* rhombohedral Tl2Mo9S11 (R-3c): r²SCAN heat of formation -0.76 eV per atom
* tetragonal Sr2GaTaO6 (I4/m): r²SCAN heat of formation -3.05 eV per atom
* rhombohedral Sr3Ti2Ta2O12 (R32): r²SCAN heat of formation -3.35 eV per atom
* ZrTeI (Pmn21): r2SCAN+rVV10 heat of formation -1.02 eV per atom
* NaHf4P5 (I4/m): r²SCAN heat of formation -1.23 eV per atom
* monoclinic Ce4H(NH2)3N4 (Cm): PBEsol heat of formation -0.87 eV per atom
* K2Ag2Mg3Br10 (C2/m): r2SCAN+rVV10 heat of formation -1.45 eV per atom
* tetragonal La3Nb2N6 (I4/mmm): r²SCAN heat of formation -1.56 eV per atom